Computed values

We ran PBEsol on Ta3Nb5Au2 (Amm2) (at 8 GPa) and found that its lowest zone-center optical phonon frequency (negative if imaginary) is 39.36 cm⁻¹.

We ran PBEsol on ordered HgSn0.5Ge0.5Sb2 (I-4, tetragonal) and found that its lowest zone-center optical phonon frequency (negative if imaginary) is 19.54 cm⁻¹.

When ordered GaP0.2As0.2Sb0.6 (R3m, rhombohedral) ((10-10) in-plane biaxial strain of +1.6%) is calculated with r2SCAN (remark: without LO-TO splitting), the top zone-centre optical mode is 333 cm⁻¹.

We ran r2SCAN on CuAlSn2O6 (R3) (at 4 GPa) and found that its lowest zone-center optical phonon frequency (negative if imaginary) is 100.3 cm⁻¹.